According to DLPNO-CCSD(T)/CBS//B3LYP-D4 plus ωB97M-V/SMD solvation, cleavage of the Si-Si linkage in the Si:C cluster model SiF3-SiH2CH3 by aqueous HF2⁻ (3 further explicit waters, etchant at 1 mol/L, associative path) (remark: this method missed its lab check; the change with temperature is unreliable) has a log10 of the Eyring rate per bond in s⁻¹ (80 °C, 1 mol/L of etchant) of -1.8. At the LAK on r²SCAN geometries level, a Zn atom (neighbours O at 1.86, 1.96 and 2.04 Å; nearest metal Ga at 2.76 Å; 2.26 Å from the defect) at an O vacancy with one H 2.6 Å away (charge 0; as H on metal; the missing O was bonded to 1 Ga and 3 Zn; the metals nearest to the vacant site are Ga at 2.0 Å, Zn at 2.3 Å, Zn at 2.6 Å, Zn at 2.8 Å and Zn at 3.3 Å) in low-density amorphous InGaZnO4 (5.53 g/cm³) (remark: a learned potential made the glass; the structure isn't a minimum in HSE06; it may ionize in a larger cell; this form is never the stable one in HSE06) shows a net s spin on the atom (in its PAW sphere) of 0.029 electrons, a net p spin on the atom (in its PAW sphere) of 0.025 electrons and a net d spin on the atom (in its PAW sphere) of 0.007 electrons. According to r²SCAN on HSE06 geometries, tantalum on the hafnium site complexed with interstitial hydrogen in monoclinic HfO2 (charge +1, spin 1/2, about C1 symmetry, nucleus: O with 1 Ta at 2.09 Å and 3 Hf at 2.15 to 2.26 Å, 2.09 Å from the atom with the most spin) (remark: this charge is never the stable one; in a test radical the isotropic part was over 25% off the all-electron value) has an isotropic ¹⁷O hyperfine coupling a of -5.52 MHz and an axial ¹⁷O hyperfine coupling b (A∥ = a + 2b) of -7.20 MHz. At the r²SCAN+rVV10//rev-vdW-DF2 level, the reaction Ni(iPr-dad)* → Ni(CH3CH(CH3)NCHCHNC(CH3)CH3)* + H* on Al-terminated Ni2Al3(10-11) (iPr-dad: 1,4-diisopropyl-1,4-diazabutadiene) (remark: this method puts whole depositions too far uphill) shows a reaction energy (each species adsorbed separately) of 0.12 eV. At the r²SCAN+rVV10 level, the ligand transfer F* + SiCl3(CH3) → Cl* + SiFCl2(CH3), which hands Cl to a top Zn atom (originally bonded to 5 F) on ZnF2(110) (1.65 nm² cell) shows a Bader charge of the reacting Zn atom at the transition state of 1.48 e, a Bader charge of the reacting F atom at the transition state of -0.83 e, a Bader charge of the reacting Si atom at the transition state of 2.96 e and a Bader charge of the reacting Cl atom at the transition state of -0.69 e. According to r²SCAN-D4/SMD//B3LYP-D4, the reaction of H3PO4 with WO2(OH)–OWO2OH (model compound for WO3) that cleaves the W–O linkage in aqueous solution (no further explicit waters, etchant at 1 mol/L, a path on which the metal first binds the new group) (remark: this method missed its lab check; in ωB97M-V/SMD it lies below a neighboring minimum, so is no barrier from that side; includes the metal's uptake of water; the metal may hold too few waters; forms with a further bridge, which can be much lower, were left out) has a Gibbs energy of the third transition state relative to the separated reactants (W-O breaks, 25 °C) of -3.6 kJ/mol. According to r²SCAN+rVV10, SiMe4 adsorbed on Si0.5Ge0.5(100), with OH on each dimer's Si and H on its Ge, on alternate sides of the row (coverage 0.82 per nm², intact) (remark: not checked against measurements; one random arrangement of the alloy) has an adsorption energy (negative if bound) of -0.44 eV. At the HSE06 on r²SCAN geometries level, a Ga atom (bonded to 5 O; to 4 O without the defect; 2.68 Å from the defect) at interstitial H (charge -1; as a hydroxyl; nearest metals Zn at 2.5 Å, Zn at 2.6 Å, Ga at 2.7 Å, Zn at 2.7 Å and Ga at 2.7 Å) in amorphous oxide of Ga and Zn in the atomic ratio 1:2 (remark: such values missed their lab check; a learned potential made the glass; metals trap two of the electrons, and in HSE06 such forms are almost never as stable as charge +1; includes a lasting rearrangement of the glass) shows a quadrupole coupling C_Q of ⁷¹Ga of 11.2 MHz. At the ωB97M-V//r²SCAN+rVV10 with a CCSD(T) cluster correction level, the reaction H(g) + F* → HF(g) (abstraction by a radical) at a surface Si atom on 4H-SiC(11-20) with all other sites capped by H (a neighbouring C bears H, 1.07 nm² cell) (remark: not checked against measurements) shows an adsorption energy before reaction (negative if bound) of 0.02 eV, a reaction energy (from the separated reactants to the separated products) of 0.79 eV, a reaction energy (from the separated reactants to the adsorbed products, before desorption) of 0.56 eV and a desorption energy of the gaseous product of 0.23 eV. According to optB88-vdW//rev-vdW-DF2, the reaction Hf(CH3OH)(MeCp)2N* → Hf(MeCp)2N* + CH3OH* on Hf/N-terminated HfN(100) (remark: the same calculation in rev-vdW-DF2 missed its lab check) has an activation barrier from the adsorbed reactant of 0.07 eV. At the r²SCAN with semicore states level, an In atom (bonded to 4 O at 2.03 to 2.21 Å) in amorphous InGaZnO_x (In/Ga/Zn molar ratio 1/1/2) (defect-free, quenched sample 8) (remark: such values missed their lab check, which had only other elements; a learned potential made the glass) shows a quadrupole coupling C_Q of ¹¹⁵In of -394 MHz. According to DD-r²SCAN, carbon on the oxygen site complexed with silicon on the aluminum site in corundum (Al2O3) (in its lowest form at each charge) (remark: the supercell may bias an open shell's anisotropy; not checked against measurements) has a slope of the formation energy with tensile biaxial strain in the (001) plane (charge 0) of -83 meV/%, a slope of the formation energy with tensile strain under uniaxial stress along [100] (charge 0, minimum over orientations) of -44 meV/% and a slope of the formation energy with tensile strain under uniaxial stress along [100] (charge 0, maximum over orientations) of -22 meV/%. According to PBE0-D3(BJ)//ωB97X-D3(BJ), the ligand-exchange reaction SiH(CH3)3(g) + SiH3N(CH3)2(g) → SiH(CH3)2(N(CH3)2)(g) + SiH3CH3(g) (remark: not checked against measurements) has a reaction enthalpy at 298 K of -6.0 kJ/mol. At the ωB97M-V//r²SCAN+rVV10 with a CCSD(T) cluster correction level, the reaction SiH2(g) → SiH2* (addition to dangling bonds; one Si atom bonds to the bare site) at a bare C atom on otherwise H-terminated diamond (111) surface (a neighbouring C bears H, 0.88 nm² cell) (remark: not checked against measurements; a structure isn't fully relaxed) shows a reaction energy (from the separated reactants to the product) of -2.65 eV. According to r2SCAN meta-GGA, an O atom (bonded to 2 In, 1 Ga and 1 Zn; 2.90 Å from the defect) at interstitial H (charge +1; as a hydroxyl; nearest metals In at 2.5 Å, Zn at 2.5 Å, Zn at 2.8 Å, In at 2.9 Å and In at 3.0 Å) in amorphous InGaZnO_x (In/Ga/Zn molar ratio 3/2/1) (remark: not checked against measurements; a learned potential made the glass; without the cell's charged background, about 0.2 eV higher per unit of positive charge; with the core hole its sign may differ) has an initial-state O 1s binding-energy shift (relative to its element's mean in the defect-free film) of 0.22 eV and an initial-state O 1s binding-energy shift (relative to the same atom without the defect) of 0.26 eV. At the r²SCAN+rVV10//rev-vdW-DF2 level, (CH3)2NNH2* + O* → CH3N(CH2)NH2* + OH* on Ru(0001) (9.8 O/nm² precoverage) (1.02 nm² cell) (remark: the same calculation in rev-vdW-DF2 missed its lab check on clean surfaces' barriers) shows an activation barrier from the separately adsorbed reactants of 1.33 eV and an energy of the transition state less that on the clean surface, both relative to the gas of 0.67 eV. At the G0W0@ωB97X-D3(BJ)//ωB97X-D3(BJ) level, gaseous ReO2F (name: fluorodioxorhenium) (remark: not checked against measurements) shows a binding energy of occupied level 1 (counted from the highest, with levels of like energy grouped) of 10.0 eV, a binding energy of occupied level 2 (counted from the highest, with levels of like energy grouped) of 12.9 eV, a binding energy of occupied level 3 (counted from the highest, with levels of like energy grouped) of 13.8 eV, a binding energy of occupied level 4 (counted from the highest, with levels of like energy grouped) of 13.9 eV, a binding energy of occupied level 5 (counted from the highest, with levels of like energy grouped) of 15.0 eV and a binding energy of occupied level 6 (counted from the highest, with levels of like energy grouped) of 15.1 eV. According to RPBE on r²SCAN geometries, platinum diffusing by the vacancy mechanism in Mo2C (space group Pbcn) (on Mo's site, paired with a vacancy of Mo, axes a < c < b) (remark: not checked against measurements) has a solute-vacancy binding energy (positive if they attract) of 0.47 eV. At the ωB97X-D3(BJ) level, the reactant-side complex on the gas-phase abstraction pathway from Ta(CH3)3Cl2 + F to Ta(CH2)(CH3)2Cl2 + HF (doublet) shows a C-H distance (bond that the reaction breaks) of 1.10 Å, a C-H Mayer bond order (bond that the reaction breaks) of 0.94, a F-H distance (bond that the reaction forms) of 2.68 Å and a F-H Mayer bond order (bond that the reaction forms) of 0.00. According to DD-PBE0 on r²SCAN geometries, an additional lanthanum atom in the amorphous CaMgSi2O6 matrix (charge +3, Fermi level at mid-gap, mean over cells' lowest sites) (remark: not checked against measurements; a learned potential made the glass) has a solution energy (against a free La atom) of -9.55 eV. According to HSE06 hybrid DFT, aluminum on the hafnium site complexed with interstitial hydrogen in ordered Hf0.5Zr0.5O2 (space group Pc) (polar orthorhombic phase, Hf and Zr in alternate (001) planes, charge +1, spin 1/2, about C1 symmetry, nucleus: O with 1 Hf at 2.13 Å, 1 Al at 2.14 Å and 1 Zr at 2.28 Å, with the most spin) (remark: a lower, rearranged state exists) has a net p spin on the atom (in its PAW sphere) of 0.664 electrons. At the RPBE on rescaled r²SCAN geometries level, the F-O complex (off-center substitutional F at the Rh site, interstitial O) in Rh (space group Fm-3m) (108-site supercell) (remark: not checked against measurements; may include binding to the vacancy beside F; the interaction reaches far, so further shells and periodic images may matter; only an order of magnitude, with no vibrational entropy) shows a log10 of the equilibrium pairing constant (the pairs' concentration over the product of the lone atoms', all per host atom, in dilute solution at 100 °C) of 15.6 and a log10 of the equilibrium pairing constant (the pairs' concentration over the product of the lone atoms', all per host atom, in dilute solution at 400 °C) of 8.5. At the ωB97M-V//r²SCAN+rVV10 level, the ligand transfer F* + Si(CH3)3(NMe2) → NMe2* + SiF(CH3)3, which hands NMe2 to a top Hf atom (originally bonded to 6 F) on HfF4(100) (1.52 nm² cell) (remark: not checked against measurements) shows an adsorption energy before reaction (negative if bound) of -1.89 eV, a reaction energy (from the separated reactants to the separated products) of -0.33 eV, a reaction energy (from the separated reactants to the adsorbed products, before desorption) of -1.20 eV and a desorption energy of the gaseous product of 0.87 eV. At the PW6B95-D3(BJ)//ωB97X-D3(BJ) level, the gas-phase protolysis Nb(CH3O)5 + HCOOH → Nb(CH3O)4(HCOO) + CH3OH (remark: the same calculation in ωB97M-V missed its lab check on transition metals' reaction enthalpies) shows a reaction enthalpy at 298 K of -47.1 kJ/mol.